Computed values

[r2SCAN] Ti₁₀Ge₃As₃ (P6̄2m, hexagonal): Im ε_inter at ħω = 0.5 eV = 63, Im ε_inter at ħω = 0.75 eV = 38, Im ε_inter at ħω = 1 eV = 33, Im ε_inter at ħω = 1.25 eV = 31, Im ε_inter at ħω = 1.5 eV = 29, Im ε_inter at ħω = 2 eV = 16